Simulation summary

Q: What does GGA-PBEsol give for trigonal TiNb3Al2C2 in P3m1?
A: The near-Fermi-level density of states (DOS, window half-width ≈ 0.2 eV) is 0.380 states/eV per atom.